Computed values

DFT (PBEsol) predicts that Sc6Ga2N (space group Fm-3m) (+0.5% biaxial strain in the (001) plane) has an electronic density of states near the Fermi level (within about 0.2 eV) of 0.825 states/eV per atom, a strain energy per atom of 0.507 meV atom⁻¹ and an avg. in-plane stress (+ = tension) of 0.803 GPa.

vdW-DF-cx gives Mo2Au (space group Fmmm) a V/N of 15.9 A^3/atom.

PET-OMat-S (machine-learned potential) gives VB (space group Pnma) a frequency of the lowest Γ-point optical mode (negative values denote imaginary frequencies) of 271.4 1/cm.

PET-OMAD-S (machine-learned potential) predicts that Y5N4 (space group #166) (remark: doubtful: it includes the strain energy of another functional's geometry) has an E_f of -1.66 eV/atom.

HSE06 hybrid DFT predicts that Mg2RuIn2Ga (space group #12) has a calculated bandgap of 0.00 eV.

DD-RSH-CAM gives K2ZrBr5I (space group #107) a calculated smallest valence-to-conduction band gap at the same k-point of 5.002 eV.

r2SCAN meta-GGA predicts that GaCuO2 (space group C2/m) has a Hill-averaged shear modulus G_H of 64.91 GPa, a Hill Young's modulus E_H of 173.2 GPa, a maximum zone-centre phonon frequency ω_max of the modelled cell of 726.8 1/cm, a Poisson's ratio from the Hill-averaged bulk and shear moduli of 0.334, a longitudinal wave speed c_L in a polycrystal of 6.459 km/s and a transverse sound velocity v_t of the polycrystalline aggregate of 3.222 km/s.

PET-OMAD-S (machine-learned potential) gives AgCuGa4 (space group P4/mmm) a V/N of 17.3 A^3/atom.

DFT (PBEsol) predicts that SnGe2Si (space group Pmm2) has a V/N of 24.8 A^3/atom.

r2SCAN meta-GGA gives TiMoAu (space group P4/nmm) (on the lattice of TiNbAu) an out-of-plane (c-axis) ρλ product of 18.54 10⁻¹⁶ Ω m².

HISS gives Ti6Nb2MoNi3 (space group #65) a calculated bandgap of 0.00 eV.

HSE06 hybrid DFT predicts that TaNb2CN2 (space group Cm) has a calculated bandgap of 0.00 eV.

DFT-LDA predicts that SrHfAu2 (space group P4/mmm) (on the lattice of SrHfPd2) (remark: doubtful) has a mean magnitude of the group velocity on the Fermi surface of 4.025 10⁵ m/s.

PET-MAD-S 1.6 (machine-learned potential) predicts that Lu4Te5S (space group #6) has a Hill-averaged shear modulus G_H of 20.76 GPa, a Hill Young's modulus E_H of 51.99 GPa, a maximum zone-centre phonon frequency ω_max of the modelled cell of 253.0 1/cm, an E_mix (ref. Lu2Te3 and Lu2S3, both P21/m) of 6.947 meV atom⁻¹, a Poisson's ratio from the Hill-averaged bulk and shear moduli of 0.252 and a longitudinal wave speed c_L in a polycrystal of 2.966 km/s.

DFT (PBEsol) gives Al4InNPAs3 (space group #8) a K_0 of 83 GPa.

DFT (PBEsol) gives CdHg5S2Te4 (space group P3m1) a Hill-averaged shear modulus G_H of 13.73 GPa, a Hill Young's modulus E_H of 37.39 GPa, a c11 of 67.28 GPa, a c12 of 34.62 GPa, a c13 of 31.15 GPa and a c33 of 75.70 GPa.

BEEF-vdW gives NiC2N2SeS (space group #8) a magnetic moment of 0.29 μ_B/atom.

r2SCAN meta-GGA gives Ga2Al5P4Sb3 (space group R3m) (+3% biaxial strain in the (11-20) plane) a calculated bandgap of 0.00 eV.

SCAN predicts that Al3P2As (space group #119) (remark: doubtful: it includes the strain energy of another functional's geometry) has an E_f of -0.70 eV/atom.

r2SCAN meta-GGA predicts that HfThI8 (space group I-4m2) has an E_f of -1.30 eV/atom.

r2SCAN meta-GGA gives Mg3Ca (space group #194) an electronic density of states near the Fermi level (within about 0.2 eV) of 0.563 states/eV per atom.

rev-vdW-DF2 gives HfTe2 (space group P63mc) (at 6 GPa) a frequency of the lowest Γ-point optical mode (negative values denote imaginary frequencies) of 32.44 1/cm.

DFT (PBEsol) predicts that Cd2Be2S3Se (space group #25) has an E_f of -0.74 eV/atom.

DFT (PBEsol) gives Ba2SrPbPt2O6 (space group #8) (ε_biax = -0.8% in the (010) plane) a strain energy per atom of 1.339 meV atom⁻¹ and an avg. in-plane stress (+ = tension) of -1.691 GPa.